{"compound": "amorphous SiO₂ surface with a coverage of 4.1 OH/nm²", "system": "etch step (*O)3Si(OH) + H3PO4(g) → (*O)2Si(OH)(OPO(OH)2) + *OH (H3PO4 breaking the Si-O back bond), at the Si atom initially coordinated to four O atoms at 1.59, 1.62, 1.64 and 1.65 Å, breaking the 1.65 Å bond, 1.45 nm² supercell", "method": "transition-state theory on HSE06-D3(BJ)//r2SCAN+rVV10 with a CCSD(T) cluster correction", "remark": "r2SCAN+rVV10 missed its lab check on barriers; a higher saddle may lie on the way; one patch of a glass that a learned potential made; one site of one small amorphous model; the surface is metastable, as it has a lower form", "log10 of the rate of passage through the TS in s⁻¹ per free site from the gas-phase reactant at 1 Torr and 600 °C": 0.8, "log10 of the forward rate constant (s⁻¹) at 25 °C, starting from the adsorbed reactant": -7.4, "log10 of the forward rate constant (s⁻¹) at 250 °C, starting from the adsorbed reactant": 1.2, "log10 of the forward rate constant (s⁻¹) at 600 °C, starting from the adsorbed reactant": 5.8}